crystal  system  functional  Wiberg bond order from Mg to ammonia  Wiberg bond order from Mg to water
aqueous [Mg(NH3)(H2O)5]²⁺  octahedral, singlet  ωB97M-V/SMD//B3LYP-D4 with no outer waters  0.12  0.09